Task: estimate the GGA-PBEsol result for the (0001) facet of Ti-Pt-Zn compound Ti2Pt3Zn2 (space group R-3m) (slab thickness = 13.2 Å).
Answer: E_vac − E_F 4.5 eV